DFT results

trigonal CoAg<sub>2</sub>Al<sub>3</sub> in P3m1, trigonal, alternating spin-up and spin-down (10-10) planes
functional: GGA-PBEsol
total magnetic moment per atom: 0.00 Bohr magnetons per atom